DFT results

## Hf3Ti3Ge2Si (P31m), neutral Hf-on-Ti antisite, 27-atom cell
r2SCAN+SOC results
near-Fermi-level density of states (DOS, window half-width ≈ 0.4 eV): 0.553 states/eV per atom

## tetragonal Ag2LaO4 (I41/a)
HSEsol results
near-Fermi-level density of states (DOS, window half-width ≈ 0.4 eV): 0.313 states/eV per atom

## rhombohedral Ga3Ni4Ge (R3)
DFT (PBEsol) results
near-Fermi-level density of states (DOS, window half-width ≈ 0.4 eV): 0.287 states/eV per atom

## tetragonal Pt12TaY3 (P4/mmm), neutral Pt vacancy (site 2 of 5), 32-atom supercell
HISS results
near-Fermi-level density of states (DOS, window half-width ≈ 0.4 eV): 0.350 states/eV per atom

## tetragonal AlNi2CuTe4 (I-4)
DFT (PBEsol) results
near-Fermi-level density of states (DOS, window half-width ≈ 0.4 eV): 0.715 states/eV per atom
ΔH_mix relative to Cu3AlTe4 (I-42m) and Ni3AlTe4 (I-42m): 4.860 meV/atom

## orthorhombic CuZr4C2 (Cmcm), neutral interstitial B, 28-atom supercell
DFT (PBEsol) results
near-Fermi-level density of states (DOS, window half-width ≈ 0.4 eV): 0.600 states/eV per atom

## Hf5Se4 (I4/m), neutral Hf vacancy (13-fold site), 27-atom cell
MGGAC results
near-Fermi-level density of states (DOS, window half-width ≈ 0.4 eV): 0.531 states/eV per atom

## orthorhombic Mo3Ti5 (Pmm2), Ti-site Mn (site 1 of 4), substitution level 1/20
SG4 results
near-Fermi-level density of states (DOS, window half-width ≈ 0.4 eV): 1.393 states/eV per atom